| Formula | System | Theory | Remark | k_t² [%] |
|---|---|---|---|---|
| wurtzite AlN with Mg on 8.33% of the cation sites and Si on 8.33% of the cation sites | (0001) film at +3% biaxial strain, one quasi-random Al40Mg4Si4N48 cell | r2SCAN+rVV10 | this method missed its lab check | 16.1 |
| wurtzite GaN co-doped with Zn (16.7% of cation sites) and Zr (16.7% of cation sites) | (0001) film, biaxial strain ε = -2%, one quasi-random cation arrangement in a Ga$_{32}$Zn$_{8}$Zr$_{8}$N$_{48}$ cell | r2SCAN+rVV10 | not checked against measurements | 3.9 |
| wurtzite Al$_{0.67}$Sc$_{0.33}$N carrying Si on the cation sublattice at 8.33% site occupancy and C on the anion sublattice at 8.33% site occupancy | relaxed lattice parameters and positions (zero stress), one Al$_{28}$Sc$_{16}$Si$_{4}$C$_{4}$N$_{44}$ SQS, no configurational averaging | DFT (LDA) | the same calculation in r2SCAN+rVV10 missed its lab check | 26.5 |
| layer-ordered wurtzite AlN with dopants filling adjoining basal planes in succession (Mg on 25% and Zr on 25% of all cation sites) | Al$_{24}$Mg$_{12}$Zr$_{12}$N$_{48}$ supercell, zero stress | DFT (LDA) | the same calculation in r2SCAN+rVV10 missed its lab check | 11.2 |